Boltzmann equation in the hybrid HSE06 predicts that Be4SeS3 (space group I-42m) (temperature: 300) has a HSE06-BTE ⟨κ_l⟩ at room temperature of 68.38 W/(m·K), a lowest principal lattice thermal conductivity κ_lat at room temperature with the HSE06 hybrid functional of 67.0 W/(m·K), a lattice thermal conductivity anisotropy ratio κ_max/κ_min at room temperature (BTE, HSE06) of 1.07, a mean frequency-normalised phonon linewidth at room temperature from HSE06 Boltzmann transport of 0.30 % and a wave-like tunneling fraction of κ_L at room temperature from the Boltzmann transport equation with HSE06 of 0.23 %.
r²SCAN gives rhombohedral CuSe2Zn (space group R3m) a computed band-gap energy of 0.00 eV.
GGA-PBEsol gives triclinic Mo8NO15 (space group P1) a computed band-gap energy of 0.00 eV.
an independent-particle absorption spectrum (r²SCAN, shifted to HSE06's gap) gives Ga8Ge2As8H9Cl8F (space group P3m1) a computed absorption onset relative to the band gap of 0.06 eV, a birefringence at 589 nm of 0.737 and an optical constant n at 589 nm of 2.59.
r²SCAN predicts that a (131)-oriented surface of orthorhombic Re2WZr6 (space group Cmcm) has an electron work function of 3.21 eV.
AMSET (on r²SCAN's bands) gives orthorhombic ordered Cd0.5Zn0.5CN2 (space group I2_12_12_1) (wavelength: 248, thickness: 2000, diameter: 50, bias: 3, gap: HSE06, bands: semilocal) a μ_n (photodiode) of 11.1 cm²/(V s) and a photodiode hole mobility μ_h of 2.3 cm²/(V s).
Boltzmann equation in the hybrid HSE06 predicts that murdochite-type Mg6MnO8 (temperature: 300) has a mean frequency-normalised phonon linewidth at room temperature from HSE06 Boltzmann transport of 1.00 % and a wave-like tunneling fraction of κ_L at room temperature from the Boltzmann transport equation with HSE06 of 4.26 %.
HSE06 with spin-orbit coupling where it matters, at 300 K gives trigonal GeInS3 (space group P-31m) a valence-band DOS effective mass m_d* from HSE06 of 4.01 m₀.